r²SCAN predicts that hexagonal Li2GeS3 (space group P61) has a high-frequency dielectric constant ε_∞ (r2SCAN) of 4.37.